Computed values

According to DD-r2SCAN + one-dimensional multiphonon theory with HSE06 coupling, Ge on Si's site next to a vacancy of O in α-quartz SiO2 in P3221 (net spin 0 μB at charge 0 and 1 μB at charge -1) (remark: the same atoms are lower as another defect; from an extrapolated curve; such values missed their lab check badly, and real capture can be far faster) has an electron capture cross-section σ_n at 300 K via direct multiphonon emission, defect charge q = 0 before capture of 2.4e-15 cm².
At the r2SCAN + one-dimensional multiphonon theory with HSE06 coupling level, the P_N–Al_Ga complex in wurtzite gallium(III) nitride (net spin moment: 1 μB for charge +1, 0 μB for charge 0) (remark: the pair isn't bound at some charges; one charge would lose its carrier to a band; depends on the cell's size; such values missed their lab check badly, and real capture can be far faster) shows a σ_p (direct multiphonon, 300 K, q = 0) of 2.5e-16 cm².
At the HSE06 + one-dimensional multiphonon theory level, the point defect Sc_Al in alpha-aluminium oxide in R-3c, No. 167 (net spin moment: 1 μB for charge +1, 0 μB for charge 0) (remark: from an extrapolated curve; such values missed their lab check badly, and real capture can be far faster) shows a σ_p (direct multiphonon, 300 K, q = 0) of 2.1e-18 cm², a σ_p (direct multiphonon, 150 K, q = 0) of 2e-19 cm², a σ_p (direct multiphonon, 450 K, q = 0) of 1.1e-17 cm², a C_p (300 K, direct multiphonon capture, defect charge q = 0 before capture) of 1.7e-11 cm³/s and a thermal activation energy of σ_p near 300 K, hole capture by the defect in charge state 0 of 0.11 eV.
According to r2SCAN + one-dimensional multiphonon theory with HSE06 coupling, the v_C–Ge_Si complex in 4H-carborundum (at the h site of Si and the k site of C, spin moment 1 μB in charge state +1 and 0 μB in charge state 0) (remark: from an extrapolated curve; such values missed their lab check badly, and real capture can be far faster) has a σ_p (direct multiphonon, 300 K, q = 0) of 6.5e-17 cm².